DFT-r2SCAN gives vanadium dioxide fluoride (VO2F) (space group P212121, no. 19) an electron m* (∥ b) of 0.86 m_e. DFT-r2SCAN gives AgBiSF2 (space group Cmcm) (remark: elastically unstable) an elastic stiffness constant C44 of 32.1 GPa, an elastic stiffness constant C55 of 22.9 GPa and an elastic stiffness constant C66 of -7.2 GPa.